ωB97M-V/C-PCM//B3LYP-D4 predicts that the aqueous cleavage of the Si-N bond of Si(NH2)F2-N(SiH3)2 (a cluster model of silicon nitride) by H3PO4 (3 further explicit waters, etchant at 1 mol/L, associative path) (remark: this method missed its lab check) has a G_rel of the reactant complex (RC) at 25 °C, with the infinitely separated reactants set to zero of 36.9 kJ/mol, a G(TS1) − G(separated reactants) for Si–O bond formation with H transfer at 25 °C of 40.4 kJ/mol, a free-energy difference at 25 °C (first intermediate, an adduct, minus separated reactants) of 32.2 kJ/mol, a G(INT2, adduct) − G(separated reactants) at 25 °C of -16.1 kJ/mol, a Gibbs free energy of TS3 (Si-O bond formation) relative to the separated reactants at 25 °C of -10.5 kJ/mol and a ΔG(INT3, adduct) vs. separated reactants at 25 °C of -20.9 kJ/mol. RPBE + defect scattering theory predicts that off-center O on Ni's site in Ni2Al3 (P-3m1) (remark: not checked against measurements; another form has nearly the same energy) has an orientationally averaged specific residual resistivity (dilute limit) of 23.5 μΩ cm per at.%. rev-vdW-DF2//r²SCAN+rVV10 gives SiCl4 adsorbate on Si–H-functionalized α-cristobalite SiO2(101) (Si–H: 4.9 nm⁻²) (undissociated, 0.61 molecules/nm²) (remark: not checked against measurements) an E_ads (negative for stable adsorption) of -0.28 eV. LDA predicts that Sb-doped, O-deficient tetragonal Hf0.5Zr0.5O2 (P42/nmc) with Sb on 6.25% of cation sites and compensating vacancies on 1.56% of O sites (fully relaxed, single Hf15Zr15Sb2O63 SQS) (remark: not checked against measurements; the tetragonal cell is distorted, and is tetragonal only on average) has a shortest pseudocubic lattice parameter of 5.042 Å, a pseudocubic lattice parameter b_pc, with a_pc ≤ b_pc ≤ c_pc of 5.047 Å and a largest of the three pseudocubic cell lengths of 5.141 Å.